Calculated properties

cubic BaO$_{3}$Zr, (100) surface plane; r²SCAN+rVV10 (remark: from the mean of two faces 1.6 eV apart); semilocal ionisation energy: 4.86 eV; semilocal electron affinity: 1.12 eV
CsNaTe (space group P4/nmm), (001) surface; r2SCAN meta-GGA; semilocal ionisation energy: 3.00 eV; semilocal electron affinity: 0.28 eV